formula, symmetry, system, method, remark, result, observed
Li₂MnCoP₂, No. 115, -, MACE-MPA-0 (machine-learned potential), -, lowest optical phonon at the zone centre (negative if imaginary) 176.8 cm⁻¹, -
HfWZn₆, No. 123, -, PET-OMat-S (machine-learned potential), -, lowest optical phonon at the zone centre (negative if imaginary) 95.68 cm⁻¹, -
Hf₂RhGa, No. 47, -, PET-OMat-S (machine-learned potential), -, lowest optical phonon at the zone centre (negative if imaginary) 75.38 cm⁻¹, -
P₂S₅, No. 43, -, MACE-MPA-0 (machine-learned potential), doubtful: it relaxed to a cell whose proportions differ from the given one's by over 8%, lowest optical phonon at the zone centre (negative if imaginary) -35.73 cm⁻¹, -
ordered In₀.₅Ga₀.₅Se, -, two-dimensional crystal, PBE+D3(BJ), -, lowest optical phonon at the zone centre (negative if imaginary) 43.71 cm⁻¹, -
AgHF₂, No. 166, fixed NaHF₂ cell, DFT (PBE), -, lowest optical phonon at the zone centre (negative if imaginary) 126.5 cm⁻¹; mean electronic relative permittivity 2.575; long-wavelength refractive index (mean over directions) 1.605, -
ordered CaCl₁.₅Br₀.₅, No. 187, -, PBEsol+D3(BJ), -, lowest optical phonon at the zone centre (negative if imaginary) 14.36 cm⁻¹, -
ordered Rb₀.₅Na₀.₅PbCl₃, No. 123, -, MACE-MPA-0 (machine-learned potential), -, lowest optical phonon at the zone centre (negative if imaginary) -93.09 cm⁻¹, -
Li₂AuIn, No. 216, at a pressure of 5 GPa, DFT (PBE), -, lowest optical phonon at the zone centre (negative if imaginary) 138.0 cm⁻¹, -
ScAu₂, No. 227, -, SevenNet-l3i5 (machine-learned potential), -, lowest optical phonon at the zone centre (negative if imaginary) -59.40 cm⁻¹, -
MoPb₂, No. 180, -, optB88-vdW, -, lowest optical phonon at the zone centre (negative if imaginary) 42.65 cm⁻¹, -
WGeSi, No. 107, -, PET-MAD-S 1.6 (machine-learned potential), -, lowest optical phonon at the zone centre (negative if imaginary) 188.4 cm⁻¹, -
InGaBAs₃, No. 156, -, PET-OMAD-S (machine-learned potential), -, lowest optical phonon at the zone centre (negative if imaginary) 43.81 cm⁻¹, -
Fe₆ZnGa, No. 10, -, MACE-MPA-0 (machine-learned potential), -, lowest optical phonon at the zone centre (negative if imaginary) 53.39 cm⁻¹, -
alpha-Al2S3, P61, "+2% biaxial strain in the (0001) plane, other dimensions held", DFT (PBE), -, lowest optical phonon at the zone centre (negative if imaginary) 58.16 cm⁻¹; mean electronic relative permittivity 4.765, -
hexagonal close-packed Pd, -, -, GFN1-xTB (tight binding), -, lowest optical phonon at the zone centre (negative if imaginary) 58.88 cm⁻¹, -
CuI2, -, sheet, DFT (r2SCAN), -, lowest optical phonon at the zone centre (negative if imaginary) 56.99 cm⁻¹, -
ordered HgSe₀.₅Te₀.₅, No. 115, fixed Cd₂SeTe cell, DFT (PBEsol), -, lowest optical phonon at the zone centre (negative if imaginary) 12.68 cm⁻¹, -
beta-MgCl2, P-3m1, -, PBE+D3(BJ), -, lowest optical phonon at the zone centre (negative if imaginary) 159.2 cm⁻¹; mean electronic relative permittivity 2.876; long-wavelength refractive index (mean over directions) 1.696; birefringence (extraordinary less ordinary index) -0.075, MgCl2 (R-3m): refractive index 1.59 (298 K)
LiH, No. 225, "+2% uniaxial deformation along [111], cell otherwise fixed", DFT (PBE), -, lowest optical phonon at the zone centre (negative if imaginary) 567.8 cm⁻¹; mean electronic relative permittivity 4.355, unstrained LiH (Fm-3m): electronic permittivity 3.61
C, -, "sheet, +1% uniaxial strain in its plane, at right angles to a shortest lattice vector, other dimensions held", DFT (LDA), -, lowest optical phonon at the zone centre (negative if imaginary) 894.7 cm⁻¹, -
ordered Si₀.₅Ge₀.₅, No. 156, uniaxial strain ∥ [112̄0]: +3.6%, PET-OMat-S (machine-learned potential), -, lowest optical phonon at the zone centre (negative if imaginary) 56.70 cm⁻¹, -
SnSi₅C₆, No. 156, -, MACE-MPA-0 (machine-learned potential), -, lowest optical phonon at the zone centre (negative if imaginary) 82.72 cm⁻¹, -
CoPdPAs, No. 25, -, MACE-MPA-0 (machine-learned potential), doubtful: it relaxed to a cell whose proportions differ from the given one's by over 8%, lowest optical phonon at the zone centre (negative if imaginary) -62.78 cm⁻¹, -
AuIn, No. 123, uniaxial strain ∥ [001]: +1%, DFT (PBE), -, lowest optical phonon at the zone centre (negative if imaginary) 50.91 cm⁻¹, -
Cd₂Ga₂O₅, No. 164, -, rev-vdW-DF2, -, lowest optical phonon at the zone centre (negative if imaginary) 37.27 cm⁻¹, -
Zr₃Si₃N₈, No. 166, -, PET-MAD-S 1.6 (machine-learned potential), -, lowest optical phonon at the zone centre (negative if imaginary) -152.7 cm⁻¹, -
HfMoN, No. 119, -, PET-OMAD-S (machine-learned potential), -, lowest optical phonon at the zone centre (negative if imaginary) 144.5 cm⁻¹, -
BaGa2O4, Cc, -, MACE-MPA-0 (machine-learned potential), -, lowest optical phonon at the zone centre (negative if imaginary) 33.77 cm⁻¹, -
B2 TaMo, -, +1.5% biaxial (111) strain at constant perpendicular cell length, SevenNet-l3i5 (machine-learned potential), -, lowest optical phonon at the zone centre (negative if imaginary) 143.4 cm⁻¹, -
ordered TaAs₀.₅P₀.₅, No. 44, uniaxial strain ∥ [010]: +4.5%, MACE-MPA-0 (machine-learned potential), -, lowest optical phonon at the zone centre (negative if imaginary) 102.1 cm⁻¹, -
HfZrO4, P-4m2, +0.5% biaxial strain in the (001) plane, DFT (PBEsol), -, lowest optical phonon at the zone centre (negative if imaginary) 86.75 cm⁻¹; mean electronic relative permittivity 5.371, -